Computed values

NbIrSi(001) surface (space group Pnma), 3.6 Å thick film | PBEsol | work function φ: 4.31 eV